Q: What does transition-state theory on HSE06-D3(BJ)//r2SCAN+rVV10 give for H2 adsorbed on amorphous Al2O3 surface of 7.2 OH/nm² carrying the O-WF5* product of the WF6 step O-H* + WF6 → O-WF5* + HF (1.11 nm² cell, gas at 10 Pa) (remark: not checked against measurements; one patch of a glass that a learned potential made; the precursor's own reaction is doubtful; the slab has a lower form)?
A: The log10 θeq of the intact molecule at 250 °C, neglecting reactions is -8.0.

Task: estimate the transition-state theory on HSE06-D3(BJ)//r2SCAN+rVV10 result for RuO4 adsorbed on a full inhibitor layer of butylphosphonic acid (bound by BuPO3H2 + OH* → PC4H10O3* + H2O; 0.7 per nm²) on SiOCH, modeled as methylated amorphous SiO2 with 2.8 Si-CH3 and 1.4 OH per nm² (1.45 nm² cell, gas at 10 Pa) (remark: not checked against measurements; one patch of a glass that a learned potential made; the slab may have a lower form; with estimated vibrations).
Answer: log10 θeq of the intact molecule at 250 °C, neglecting reactions -7.7

Q: What does transition-state theory on r2SCAN+rVV10 give for HfCl4 adsorbed on a full inhibitor layer of acetylacetone (enol) (bound by Hacac → C5H7O2* + ½ H2; 2.7 per nm²), less one molecule per cell, on Cu(111) (clean surface) (1.48 nm² cell, gas at 10 Pa) (remark: not checked against measurements; its electronic state is in doubt; the inhibitors move aside, over an unknown barrier; with estimated vibrations)?
A: The log10 θeq of the intact molecule at 250 °C, neglecting reactions is 0.0.

Q: What does transition-state theory on r2SCAN+rVV10 give for H2 adsorbed on a full inhibitor layer of acetic acid (bound by AcOH → C2H3O2* + ½ H2; 7.4 per nm²) on W(110) (clean surface) (1.48 nm² cell, gas at 10 Pa) (remark: this method missed its lab check on layers' densities and losses)?
A: The log10 θeq of the intact molecule at 250 °C, neglecting reactions is -7.4.

Q: What does transition-state theory on r2SCAN+rVV10 give for HCOOH adsorbed on amorphous Si3N4 with 4.3×10¹⁴ cm⁻² NH2 and 4.3×10¹⁴ cm⁻² NH (1.16 nm² cell, gas at 10 Pa) (remark: not checked against measurements; one patch of a glass that a learned potential made; the slab has a lower form)?
A: The log10 θeq of the intact molecule at 250 °C, neglecting reactions is -3.7.

Q: What does transition-state theory on optB88-vdW//r2SCAN+rVV10 give for RuO4 adsorbed on a full inhibitor layer of butanethiol (bound by BuSH → C4H9S* + ½ H2; 5.7 per nm²) on Ru(0001) (clean surface) (1.57 nm² cell, gas at 10 Pa) (remark: not checked against measurements; each molecule is taken to wait as the bound ion; it binds more strongly between the inhibitors; the adsorbed precursor is ionized, so this holds only at about one per cell; with estimated vibrations)?
A: The log10 θeq of the intact molecule at 250 °C, neglecting reactions is -0.8.

Task: estimate the transition-state theory on ωB97M-V//r2SCAN+rVV10 result for ethanol adsorbed on hydroxylated (-111) surface of monoclinic ZrO2, with 4.5 bridging OH groups per nm² (1.33 nm² cell, gas at 10 Pa) (remark: not checked against measurements; includes a rearrangement of the surface).
Answer: log10 θeq of the intact molecule at 250 °C, neglecting reactions -0.5

Task: estimate the transition-state theory on r2SCAN+rVV10 result for acetic acid adsorbed on amorphous Ta2O5 surface with an OH density of 4.7 nm⁻² (1.27 nm² cell, gas at 10 Pa) (remark: not checked against measurements; one patch of a glass that a learned potential made; the slab has a lower form).
Answer: log10 θeq of the intact molecule at 250 °C, neglecting reactions -0.1

Task: estimate the transition-state theory on optB88-vdW//r2SCAN+rVV10 result for tricarbonyl(trimethylenemethane)ruthenium adsorbed on a full inhibitor layer of ethanol (bound by EtOH → C2H5O* + ½ H2; 6.7 per nm²) on pristine TiN(100) (1.78 nm² cell, gas at 10 Pa) (remark: not checked against measurements; its electronic state is in doubt; with estimated vibrations).
Answer: log10 θeq of the intact molecule at 250 °C, neglecting reactions -9.4

Task: estimate the transition-state theory on ωB97M-V//r2SCAN+rVV10 result for (cyclopentadienyl)tris(dimethylamido)hafnium adsorbed on a full inhibitor layer of butyl(dimethylamino)dimethylsilane (bound by SiMe2(nBu)(NMe2) + H* → SiC6H15* + C2H7N; 2.5 per nm²), less one molecule per cell, on amorphous HfO2 surface with an OH density of 6.7 nm⁻² (1.19 nm² cell, gas at 10 Pa) (remark: not checked against measurements; one patch of a glass that a learned potential made; with estimated vibrations).
Answer: log10 θeq of the intact molecule at 250 °C, neglecting reactions -5.6

Task: estimate the transition-state theory on optB88-vdW//r2SCAN+rVV10 result for HfCl4 adsorbed on a full inhibitor layer of butanal (bound by butanal → C4H7O* + H*; 3.8 per nm²), less one molecule per cell, on bare C54-TiSi2(001) (1.57 nm² cell, gas at 10 Pa) (remark: not checked against measurements; the inhibitors move aside, over an unknown barrier; the slab has a lower form; with estimated vibrations).
Answer: log10 θeq of the intact molecule at 250 °C, neglecting reactions 0.0

Q: What does transition-state theory on optB88-vdW//r2SCAN+rVV10 give for HfI4 adsorbed on Co(0001) (clean surface) (0.84 nm² cell, gas at 10 Pa) (remark: not checked against measurements)?
A: The log10 θeq of the intact molecule at 250 °C, neglecting reactions is 0.0.

Q: What does transition-state theory on rev-vdW-DF2//r2SCAN+rVV10 give for MoF6 adsorbed on model Ru native oxide: disordered RuO2 overlayer on Ru(0001), 3.8 OH per nm² (1.57 nm² cell, gas at 10 Pa) (remark: not checked against measurements; a structure isn't fully relaxed; its electronic state is in doubt; one patch of a glass that a learned potential made; the reference surface relaxed to a lower form)?
A: The log10 θeq of the intact molecule at 250 °C, neglecting reactions is -2.8.

Q: What does transition-state theory on optB88-vdW//r2SCAN+rVV10 give for H2 adsorbed on a-TiO2 (4.1 OH/nm²) after the reaction O-H* + Ru(tmm)(CO)3 → O-Ru(CO)3(tmm·H)* (1.46 nm² cell, gas at 10 Pa) (remark: not checked against measurements; one patch of a glass that a learned potential made)?
A: The log10 θeq of the intact molecule at 250 °C, neglecting reactions is -8.5.

Task: estimate the transition-state theory on r2SCAN+rVV10 result for bis(ethylcyclopentadienyl)ruthenium adsorbed on a full inhibitor layer of aniline (bound by aniline + OH* → C6H6N* + H2O; 4.2 per nm²), less one molecule per cell, on Cu2O(100) with 5.6×10¹⁴ cm⁻² bridging OH (copper native oxide model) (1.43 nm² cell, gas at 10 Pa) (remark: not checked against measurements; with estimated vibrations).
Answer: log10 θeq of the intact molecule at 250 °C, neglecting reactions -7.4

Q: What does transition-state theory on rev-vdW-DF2//r2SCAN+rVV10 give for Mo(CO)6 adsorbed on a full inhibitor layer of methanethiol (bound by MeSH → CH3S* + ½ H2; 7.8 per nm²) on bare Mo(110) (1.54 nm² cell, gas at 10 Pa) (remark: not checked against measurements; with estimated vibrations)?
A: The log10 θeq of the intact molecule at 250 °C, neglecting reactions is -9.7.